First-principles data

MnFe3PtNi3(100) surface in Imm2, #44, t_film = 8.9 Å / HISS / calculated band gap 0.00 eV
TaNb2Mo3 in Pmma, #51 / HSE06 / calculated band gap 0.00 eV
In5Te2Se2S(11-20) surface in R3m, #160, t_film = 4.2 Å / HSE06 / calculated band gap 0.00 eV
MgZn2CdSSeTe2 in P1, #1 / vdW-DF2 / calculated band gap 1.15 eV
TaPt4(101) surface in I4/m, #87, t_film = 13.3 Å / HISS / calculated band gap 0.00 eV
LiTl2TiCl6(10-10) surface in R-3, #148, t_film = 4.0 Å / r²SCAN+rVV10 / calculated band gap 0.94 eV
Sc2ZrGa2, film, in (101) orientation,, approximately 12 Å thick, indexed in the unit cell of the ordered structure / r2SCAN / calculated band gap 0.00 eV
V4CrCo in P4/mmm, (110) surface, 4.1 Å film / HSE06 / calculated band gap 0.00 eV
Mg2Sc2Ir4B(101) surface in I4/mmm, #139, t_film = 4.7 Å / PBEsol / calculated band gap 0.00 eV
Ca4N2ClI(11-20) surface in R-3m, #166, t_film = 9.2 Å / r2SCAN / calculated band gap 1.49 eV
Li3BiO4 in Fmmm, #69 / PBEsol (remark: doubtful: it relaxed to a cell whose proportions differ from the given one's by over 8%) / calculated band gap 0.95 eV
Hg2SeTe in Pmn21, (010) surface, 9.0 Å film / HSE06 / calculated band gap 1.20 eV
LaUAs2 in P4/mmm, #123 / HISS / calculated band gap 0.00 eV
Ni4ZnO5(001) surface in Immm, #71, t_film = 14.6 Å / HSEsol (remark: not the ground state) / calculated band gap 1.84 eV
Na2LiCoH6, film, in (110) orientation,, around 7 angstroms thick, outermost hydrogen swapped out for chlorine / N12-SX (remark: doubtful: the cell's symmetry or starting geometry may have kept it from a lower structure) / calculated band gap 0.00 eV
SrCaAg3(010) surface in Cmcm, #63, t_film = 13.9 Å / HSE06 / calculated band gap 0.00 eV